Calculations on Zr6Fe17Ir6 (Fm-3m) with r2SCAN yield a ΔE$_{f}$ of -0.30 eV per atom.